formula, space group, method, remark, formation enthalpy [eV/atom], experimental value
Mg₃Cu₂ZnO₆, Pm, LDA, doubtful: it includes the strain energy of another functional's geometry, -1.98, -
Bi2VSbO8, I-4, PBEsol, -, -1.66, -
Ga₃AlN₂As₂, Fmm2, HSE06, -, -0.28, -
La₂PtCuGe₂, P-6m2, SOGGA, -, -0.86, -
BaSrZrNbO₆, F-43m, r2SCAN, -, -3.32, -
PdMgSn, F-43m, HSE06, -, -0.64, -
CaRu2Sb2, I4/mmm, PET-OMat-S (machine-learned potential), -, -0.34, -
Li₂CaOSe, P4/mmm, LDA, -, -2.14, -
Zr₆CoSe₂, P-62m, AM05, -, -0.78, -
Ni₃Ag₃O₄, R-3m, PBEsol, doubtful, -0.14, -
Au₂AgSn₃In₂, P-4m2, PBEsol, -, -0.01, -
InAl₄P₄Sb, R3m, PET-MAD-S 1.6+D3(BJ) (machine-learned potential), -, -0.49, -
FrCsKLaI₆, F-43m, SG4, -, -1.58, -
Li₂SnGeBr₆, R3, WC, doubtful: it includes the strain energy of another functional's geometry, -1.12, -
NaCuHgSnSSe₃, P1, LDA, -, -0.44, -
CoNiAg4, P4/mmm, HSE06, doubtful, 0.12, -
As4S3O, P1, rVV10, -, -0.30, -
CaCu2Sn, R-3m, HSE06, -, -0.30, -
Ru4Zr3Ge, Im-3m, PET-OMat-S (machine-learned potential), -, -0.59, -
L12 ZrPt₃, -, rSCAN, -, -1.09, "ZrPt3 (P63/mmc): formation enthalpy -552 kJ/mol, or -1.43 eV/atom (298 K)"
B₇NP₆, R3, r2SCAN, -, -0.43, -
LaYCN2O2, P3m1, r2SCAN, -, -2.35, -
In₅GaSb₅As, P3m1, PBEsol, -, -0.08, -
SrAu₂GaSn, I-4m2, PET-MAD-S 1.6 (machine-learned potential), -, -0.57, -